DFT results

dissociation of adsorbed CCHCHCHC into adsorbed CHCHCHC and C on Si/Ti-terminated C54 TiSi2(131) (a < b < c setting) by harmonic transition-state theory on optB88-vdW//rev-vdW-DF2 (remark: the same calculation in rev-vdW-DF2 missed its lab check on barriers; the surface itself rearranges) => log10 of the reverse rate coefficient in s⁻¹ per surface site at 300 °C, for unit coverages of the reacting species 0.1